Simulation summary

formula; symmetry; theory; calculated VBM–CBM gap [eV]; experimental value
FrAu2CuS2; C2/m, No. 12; r2SCAN meta-GGA; 1.56; -
LaTi2Ga4; I4/mmm, No. 139; DFT-LDA; 0.00; -
Ca2La2Rh; P4/mmm, No. 123; HSE06 hybrid DFT; 0.00; -
Hg2SnGeAs4; I-42m, No. 121; MS1; 0.00; -
Rb2K2Sr3CaP4; Fmm2; HSE06 hybrid DFT; 1.75; -
MoRh; P4/mmm, No. 123; r2SCAN+SOC; 0.00; MoRh (phase not stated): band gap = 0 eV (a metal, no gap)
Cd3Hg3Se2S4; Cm; optB88-vdW; 0.00; -
GaSiCN; P3m1, No. 156; HSE06 hybrid DFT; 4.17; -